{"compound": "CdBaOS", "system": "slab model of the (112̄0) surface, slab thickness of about 8 Å, indexed in the ordered cell, Ba atoms nearest the surface replaced with Sr", "method": "HISS+SOC", "calculated band gap [eV]": 3.74}
{"compound": "ZnTa2N4", "space_group": "Fd-3m", "system": "P substituting for N, 1 in 32", "method": "HSE", "calculated widest gap near the Fermi level [eV]": 1.284, "calculated gap between filled and empty levels [eV]": 1.284}
{"compound": "NiSeS(001) surface", "space_group": "P2₁3, #198", "system": "14.2-Å-thick slab", "method": "optB86b-vdW", "calculated band gap [eV]": 0.00}
{"compound": "RhIrFeSc(110) surface", "space_group": "F4̄3m, #216", "system": "8.7-Å-thick slab", "method": "GGA-PBEsol", "surface energy [J/m2]": 1.87}
{"compound": "BaLa2O2", "space_group": "I4/mmm", "method": "MACE-MPA-0 (machine-learned potential)", "volume [Å³/atom]": 33.6}
{"compound": "Ag₃Pt(100) surface", "space_group": "I4/mmm, #139", "system": "6.1-Å-thick slab", "method": "r2SCAN+SOC", "work function [eV]": 4.58}
{"compound": "US₂Cl₂", "space_group": "R3̄m, #166", "method": "r2SCAN+D3(BJ)", "remark": "doubtful", "hole mass (harmonic mean over directions) [m_e]": 3.688}
{"compound": "Au₂Co₄Mn₂N", "space_group": "I4/mmm, #139", "method": "SevenNet-l3i5 (machine-learned potential)", "formation energy [eV/atom]": 0.02}
{"compound": "Al₁₂Cu₃Ag", "space_group": "Fmmm, #69", "system": "Au_Cu defect (next to 4 Ag and 8 Al), 1-in-6 replacement", "method": "PET-OMAD-S (machine-learned potential)", "substitution energy [eV]": -0.37}
{"compound": "NiZn₂MgO₄", "space_group": "Cmmm, #65", "method": "GGA-PBEsol", "volume [Å³/atom]": 9.4}
{"compound": "Rh₆LaSe₈", "space_group": "R3̄, #148", "system": "P_Se defect (3-fold site), 1-in-16 replacement", "method": "HSE", "density of states within about 0.4 eV of the Fermi level [states/eV per atom]": 0.330}
{"compound": "Al₆CuRu", "space_group": "P2/m, #10", "system": "v_Ru (q = 0) defect, simulation box of 32 atoms", "method": "r²SCAN", "density of states within about 0.4 eV of the Fermi level [states/eV per atom]": 0.403}
{"compound": "VMgO₂", "space_group": "I4₁/amd, #141", "system": "Ca_Mg defect, 1-in-8 replacement", "method": "GGA-PBEsol", "calculated gap between filled and empty levels [eV]": 0.000}
{"compound": "Co₆MgP₄", "space_group": "P6̄m2, #187", "system": "Sb_P defect (9-fold site), 1-in-12 replacement", "method": "HSE", "density of states within about 0.4 eV of the Fermi level [states/eV per atom]": 0.395}
{"compound": "AlCoTi(100) surface", "space_group": "I4mm, #107", "system": "5.6-Å-thick slab", "method": "GGA-PBEsol", "density of states within about 0.2 eV of the Fermi level [states/eV per atom]": 0.923, "spin polarisation near the Fermi level [%]": 28.42, "largest spin moment on one atom [μB]": 0.623}
{"compound": "Au₂AgCsSe₂", "space_group": "C2/m, #12", "system": "v_Ag (q = 0) defect, 36-atom supercell, elemental reference states", "method": "PET-OMat-S+D3(BJ) (machine-learned potential)", "remark": "doubtful: it relaxed to a cell whose proportions differ from the given one's by over 8%", "formation energy [eV]": 0.51}
{"compound": "Rh₄FeZrMg₂", "space_group": "P4/mmm, #123", "method": "r²SCAN", "lattice constant a [Å]": 4.382, "lattice constant c [Å]": 6.236}
{"compound": "NbNi3Se4", "space_group": "P-43m", "system": "Pt substituting for Ni, 1 in 12", "method": "r²SCAN", "substitution energy [eV]": 0.37}
{"compound": "Si4C3Ge", "space_group": "Pmn21", "system": "(010) surface, 11.5 Å film", "method": "v2-sregTM", "density of states within about 0.2 eV of the Fermi level [states/eV per atom]": 0.235}
{"compound": "GaAuSc(112̄0) surface", "space_group": "P6₃/mmc, #194", "system": "6.6-Å-thick slab", "method": "r²SCAN", "work function [eV]": 4.52}
{"compound": "ordered Cd₀.₂₅Zn₀.₇₅S₀.₇₅Te₀.₂₅", "space_group": "R3m, #160", "system": "Cd_Zn (q = 0) defect, simulation box of 32 atoms", "method": "evGW0@r2SCAN", "calculated widest gap near the Fermi level [eV]": 1.981, "calculated gap between filled and empty levels [eV]": 1.981}
{"compound": "Ga₄InAu₃Ca₂", "space_group": "P4̄m2, #115", "method": "r²SCAN", "density of states within about 0.4 eV of the Fermi level [states/eV per atom]": 0.361}
{"compound": "AgCoLa₂", "space_group": "P2₁/m, #11", "method": "HSE", "density of states within about 0.2 eV of the Fermi level [states/eV per atom]": 0.548}
{"compound": "hexagonal Laves phase WBe₂", "system": "Ta_W defect, 1-in-12 replacement", "method": "DFT-LDA", "remark": "doubtful: it includes the strain energy of another functional's geometry", "substitution energy [eV]": 0.33}